According to r2SCAN with HSE06 band edges, Yᵢ in hexagonal yttrium oxide (P-3m1, no. 164) has a trap depth E_c − E_t (0/-) of 0.18 eV. At the r2SCAN with HSE06 band edges level, interstitial Sc in Sc6WO12 (R-3) (remark: further charges may be stable) shows a trap depth E_c − E_t (3+/2+) of 0.91 eV and a trap depth E_c − E_t (2+/+) of 0.75 eV. According to r2SCAN+rVV10 with HSE06 band edges, Ho_K in tetragonal Rb₂K₂OI₂ (I4/mmm, no. 139) (remark: further charges may be stable; 4f levels left out) has a trap depth E_c − E_t (+/0) of 0.15 eV. According to r2SCAN with HSE06 band edges, Er_Sr in trigonal Sr₃P₆O₆N₈ (P-3, no. 147) (1a site at (0, 0, 0)) (remark: 4f levels left out) has a trap depth E_c − E_t (-/3-) of 1.80 eV. At the r2SCAN with HSE06 band edges level, Hf_Y in rhombohedral yttrium carbodiimide (R-3c, no. 167) shows a trap depth E_c − E_t (-/3-) of 0.20 eV. At the r2SCAN with HSE06 band edges level, Hf_Ba in tetragonal BaHfN₂ (P4/nmm, no. 129) (remark: further charges may be stable) shows a trap depth E_c − E_t (2+/+) of 0.33 eV. At the r2SCAN with HSE06 band edges level, S_N in monoclinic Mg₂NbN₃ (C2/c, no. 15) (4e site (0, 0.1, 0.25)) (remark: further charges may be stable) shows a trap depth E_c − E_t (+/0) of 0.08 eV. At the r2SCAN with HSE06 band edges level, Nb on Hf's site in rutile HfO2 (P42/mnm) shows a trap depth E_c − E_t (2-/3-) of 0.26 eV.